Simulation summary

Calculations on In2GaAlO6 in P-6m2, hexagonal (P = 8 GPa) with LDA (remark: doubtful) yield a hole effective mass (harmonic mean over directions) of 1.816 m_e.
Calculations on NaYAsBr in P4/mmm, tetragonal (biaxially strained by -3% in the (001) plane) with CHGNet 0.3.0 (machine-learned potential) yield a volume per atom of 24 Å3/atom.
Calculations on MgCd5S6 in P31m, trigonal (+3% axial strain in the [0001] direction) with r2SCAN yield a CBM effective mass of 0.18 m_e.
With LDA, we obtain for ScGaAlInO6 in R3, rhombohedral (-1.5% axial strain in the [0001] direction) a volume per atom of 10 Å3/atom.
Calculations on Ca2TiSnO6 in Fm-3m, cubic (keeping the Sr2TiSnO6 lattice) with AM05 (remark: doubtful) yield a hole effective mass (harmonic mean over directions) of 1.153 m_e.
Calculations on Cu3Ga in Pmmm, orthorhombic with RPBE yield an electronic DOS in a window of about ±0.2 eV centered on the Fermi energy of 0.298 states/eV per atom and an average Fermi velocity of 9.902 10⁵ m/s.
With PBEsol, we obtain for CuMnTe2 in R-3m, rhombohedral (remark: doubtful: it includes the strain energy of another functional's geometry) a formation energy per atom of 0.0 eV/atom.
With PBEsol, we obtain for CuCo2Ni in P4/mmm a density of 9.365 g cm⁻³, an average nearest-neighbor distance ⟨d_NN⟩ of 2.432 angstrom, an a-axis lattice constant of 3.439 angstrom, a cell length c of 3.600 angstrom and a mean bond length between the Cu site and its 12 nearest neighbours of 2.470 angstrom.
With rev-vdW-DF2, we obtain for ZrGe5N8 in R-3m, rhombohedral a hole effective mass (harmonic mean over directions) of 0.253 m_e.
Calculations on ordered Hf0.5Zr0.5O2 in Pmmn, orthorhombic with PBE (remark: doubtful) yield a hole effective mass (harmonic mean over directions) of 1.278 m_e.
Calculations on L12 Fe3Al in Pm-3m with vdW-DF yield a lowest optical phonon frequency at Γ (imaginary shown as negative) of 214.4 cm-1.
With r2SCAN, we obtain for NaFeGaF6 in P321, trigonal a total magnetic moment per atom of 0.4 μB per atom.